crystal & space group & functional & minimum distance from Ni to its nearest neighbors [angstrom] & first-shell Ni bond distance (max.) [angstrom] \\
\hline
W2Ru3Ni & Cm & r²SCAN & 2.620 & 2.804 \\
Ru2Co3Ni & Pm & r²SCAN & 2.463 & 2.627 \\